First-principles data

[r2SCAN] NiAsS [Pca21]: heat of formation = -0.39 eV/atom